We ran DFT (r2SCAN) on ordered CdS₀.₇₅Te₀.₂₅ (Pm, No. 6) and found that its direction-averaged hole mass m_h (harmonic mean) is 0.336 m₀ and its maximum phonon frequency at Γ (simulation cell) is 280.9 1/cm.